When PbS<sub>3</sub> in No. 11 is calculated with r2SCAN+rVV10, the mean electron mass is 0.27 electron masses.